[DFT-r2SCAN] Mo Σ5 (001) twist GB (bcc) with Ta, Mo substitutional site, 1.7 Å off the boundary plane, 1 solute/0.99 nm² (remark: this method missed its lab check): segregation energy from a substitutional site in bulk Mo (negative if bound) = 0.11 eV